Simulation summary

[HSE06] O vacancy near the interface of orthorhombic Hf0.5Zr0.5O2(100) on amorphous Al2O3, 1.0 Å deep in the a-Al2O3 layer measured from interface 2, bonded to 2 Al and 1 Zr (remark: one site in one model; this method missed its lab check): vertical +1 → 0 transition level above the valence band maximum of orthorhombic Hf0.5Zr0.5O2 = 5.05 eV, lattice relaxation energy following the vertical +1 → 0 transition = 1.28 eV, vertical 0 → +1 transition level above the valence band maximum of orthorhombic Hf0.5Zr0.5O2 = 2.34 eV, lattice relaxation energy following the vertical 0 → +1 transition = 1.43 eV, mass-weighted structural difference between the equilibrium geometries in charge states +1 and 0 = 4.0 amu^½ Å